Ga1 Li2 O4 Tl1 [I$\bar{4}$2m]
functional: DFT-HSE06
theoretical band gap: 2.59 eV

Cu1 Rh9 Ti2 [P4/mmm]
functional: DFT-r2SCAN
unscreened plasma energy of free electrons: 5.00 eV
least unscreened plasma energy over polarisations: 4.28 eV
lowest plasmon: 9.68 eV
plasmonic quality −ε1/ε2 at 633 nm: 0.43
sunlight absorbed by an opaque piece: 28 %
daylight through a 10 nm film: 11 %

Ba1 Mg2 Si2 [P2$_{1}$/m]
functional: DFT-r2SCAN
mean Bader charge (Ba): 1.17 e
mean Bader charge (Mg): 1.50 e
mean Bader charge (Si): -2.08 e

Ge1 Rh5 V2 [Pbam]
functional: DFT-r2SCAN
mean Bader basin volume (V): 9.3 Å³
mean Bader basin volume (Rh): 15.6 Å³
mean Bader basin volume (Ge): 12.3 Å³

Ag2 Rb2 S4 Si1 [C2/c]
functional: r2SCAN+rVV10 shifted to the HSE06 gap
onset of direct absorption at 1 per μm: 3.86 eV
theoretical onset above band gap: 0.33 eV
onset of direct absorption at 10 per μm: 4.41 eV
direct absorption at 589 nm: 0.00 per μm
efficiency of an ideal solar cell 0.5 μm thick by direct absorption: 0.3 %

Nb1 Pd1 Ti1 [P$\bar{3}$m1]
functional: DFT-r2SCAN
plasma frequency: 4.27 eV
rms Fermi velocity: 3.61 ×10⁵ m/s
resistivity times mean free path: 10.9 ×10⁻¹⁶ Ω m²
lowest plasma frequency: 3.69 eV
highest plasma frequency: 5.23 eV
resistivity times mean free path along best axis: 7.67 ×10⁻¹⁶ Ω m²

Cs2 F6 Se1 [P$\bar{3}$m1]
functional: DFT-r2SCAN
shear modulus: 11.8 GPa
Young's modulus: 30.5 GPa
Poisson ratio: 0.29
density: 4.45 g/cm³
hydrostatic bulk modulus: 23.7 GPa
universal anisotropy index: 0.46

Cs1 Ge1 K1 S2 Te1 [C2/m]
functional: r2SCAN + SOC
valence spin splitting: 0.00 meV
valence spin splitting coefficient α: 0.00 eV Å
conduction spin splitting: 0.00 meV
conduction spin splitting coefficient α: 0.00 eV Å